With vdW-DF2, we obtain for Ga2Al2B2AsP5 (C2) a calculated energy gap of 0.9 eV.